Computed values

Within r2SCAN+rVV10, BAs (space group P63mc) is found to have a shear elastic modulus of 139 GPa and an E of 315 GPa. Experimentally, BAs (cubic, F-43m) has a Young's modulus of 388 GPa (single crystal). Experimentally, BAs (zincblende, F-43m) has a shear modulus of 128 GPa (single crystal, averaged). Within DFT (PBEsol), InPd8B (space group P-3m1) is found to have a shear elastic modulus of 54 GPa and an E of 148 GPa. Al2ScCu2KSi2O12 (space group P-1) was studied in r2SCAN+U, where its shear elastic modulus equals 32 GPa and its E equals 80 GPa. Within r2SCAN meta-GGA, gamma-CuTi-type AgTi is found to have a shear elastic modulus of 47 GPa and an E of 124 GPa. Within r2SCAN meta-GGA, Co2Ge (space group Pnma) is found to have a shear elastic modulus of 86 GPa and an E of 225 GPa. Al5Mo2TiSi (space group C2) was studied in r2SCAN meta-GGA, where its shear elastic modulus equals 41 GPa and its E equals 113 GPa. CrPbO4 (space group I41/amd) was studied in r2SCAN meta-GGA, where its shear elastic modulus equals 15 GPa and its E equals 42 GPa. Y2Ge5 (space group Immm) was studied in r2SCAN meta-GGA, where its shear elastic modulus equals 53 GPa and its E equals 131 GPa. Within r2SCAN+rVV10, ScRbTe2O8 (space group P2/c) is found to have a shear elastic modulus of 40 GPa and an E of 103 GPa. RbNiO2 (space group C2/m) was studied in r2SCAN+U, where its shear elastic modulus equals 16 GPa and its E equals 43 GPa. Ca3AlAs3 (space group Pnma) was studied in r2SCAN+rVV10, where its shear elastic modulus equals 34 GPa and its E equals 85 GPa. Within r2SCAN+rVV10, KYS2 (space group R-3m) is found to have a shear elastic modulus of 32 GPa and an E of 79 GPa. MgZn5Ti12O30 (space group P1) was studied in r2SCAN meta-GGA, where its shear elastic modulus equals 68 GPa and its E equals 180 GPa. Cs7AuSn8I8O48 (space group C2) was studied in r2SCAN meta-GGA, where its shear elastic modulus equals 22 GPa and its E equals 59 GPa. Within r2SCAN meta-GGA, GaAuZr (space group P63mc) is found to have a shear elastic modulus of 67 GPa and an E of 171 GPa. Within r2SCAN+rVV10, In5Te6 (space group C2/m) is found to have a shear elastic modulus of 23 GPa and an E of 59 GPa.